With r²SCAN+rVV10 with HSE06 band edges, we obtain for the cubic Na2Se(110)/SnSe(100) (Pnma) heterointerface, coincidence cell 2 a valence offset (film less substrate) of -1.25 eV and a conduction offset (film less substrate) of 0.716 eV. With r²SCAN+rVV10 with HSE06 band edges, we obtain for Pnnm PtO2(010) on Fm-3m ZrO2(111) a valence offset (film less substrate) of 0.976 eV and a conduction offset (film less substrate) of -1.91 eV. Calculations on Fm-3m CaF2(111) on Fm-3m Li2O(111) with r²SCAN+rVV10 with HSE06 band edges yield a valence offset (film less substrate) of -4.93 eV and a conduction offset (film less substrate) of -2.10 eV. With r²SCAN+rVV10 with HSE06 band edges, we obtain for the rhombohedral Te4O9(0001)/rhombohedral RbLuS2(10-14) heterointerface a valence offset (film less substrate) of -2.01 eV and a conduction offset (film less substrate) of -1.63 eV. Calculations on the cubic BN(110)/hexagonal MgTe(11-20) heterointerface with r²SCAN+rVV10 with HSE06 band edges yield a valence offset (film less substrate) of -2.10 eV and a conduction offset (film less substrate) of 0.583 eV. Calculations on the cubic CaF2(111)/monoclinic LuNbO4(22-1) heterointerface, coincidence cell 2 with r²SCAN+rVV10 with HSE06 band edges yield a valence offset (film less substrate) of -2.74 eV and a conduction offset (film less substrate) of 1.55 eV. Calculations on Pm-3m BaZrO3(110) on C2/m BaBiO3(010), fit 3 with r²SCAN+rVV10 with HSE06 band edges yield a valence offset (film less substrate) of -1.92 eV and a conduction offset (film less substrate) of 2.17 eV. With r²SCAN+rVV10 with HSE06 band edges, we obtain for the tetragonal NiF2(100)/tetragonal TeO2(101) heterointerface a valence offset (film less substrate) of -1.16 eV and a conduction offset (film less substrate) of 0.699 eV. With r²SCAN+rVV10 with HSE06 band edges, we obtain for the tetragonal MgF2(100)/tetragonal NdOBr(001) heterointerface (remark: 4f levels left out) a valence offset (film less substrate) of -3.93 eV and a conduction offset (film less substrate) of 0.203 eV. With r²SCAN+rVV10 with HSE06 band edges, we obtain for the cubic SrSe(100)/tetragonal Zr3GeO8(001) heterointerface a valence offset (film less substrate) of 3.03 eV and a conduction offset (film less substrate) of 0.254 eV. With r²SCAN+rVV10 with HSE06 band edges, we obtain for the cubic RbI(100)/monoclinic Ba2TiO4(10-1) heterointerface a valence offset (film less substrate) of 0.233 eV and a conduction offset (film less substrate) of -0.926 eV. With r²SCAN+rVV10 with HSE06 band edges, we obtain for the rhombohedral LaAlO3(10-11)/tetragonal GeO2(101) heterointerface a valence offset (film less substrate) of -1.67 eV and a conduction offset (film less substrate) of -0.175 eV. With r²SCAN+rVV10 with HSE06 band edges, we obtain for Pnma Ca2SiO4(010) on Pca21 HfO2(210) a valence offset (film less substrate) of 0.194 eV and a conduction offset (film less substrate) of 0.0835 eV. Calculations on the cubic RbF(100)/monoclinic HfO2(111) heterointerface with r²SCAN+rVV10 with HSE06 band edges yield a valence offset (film less substrate) of -2.13 eV and a conduction offset (film less substrate) of -0.0518 eV. With r²SCAN+rVV10 with HSE06 band edges, we obtain for the cubic SrO(100)/trigonal Hf2N2S(01-11) heterointerface a valence offset (film less substrate) of -1.16 eV and a conduction offset (film less substrate) of 1.86 eV. Calculations on Fm-3m K2Se(110) on I4mm BaSrTi2O6(100) [perovskite (110)] with r²SCAN+rVV10 with HSE06 band edges yield a valence offset (film less substrate) of 1.41 eV and a conduction offset (film less substrate) of 1.07 eV.